Computed values

HCl-modified (2.8 nm⁻²) reconstructed a-SiO2 surface with free OH, recoil ejection of HCl from the surface, 0 K, 1.45 nm² cell, kick of HCl as one unit along the outward surface normal, not covalently bound, Cl 1.35 Å beneath the topmost atom / r2SCAN+rVV10 on r2SCAN geometries (remark: not checked against measurements; a learned potential made the glass) / frozen-atom removal energy (to take neutral HCl far away with every atom frozen) 0.85 eV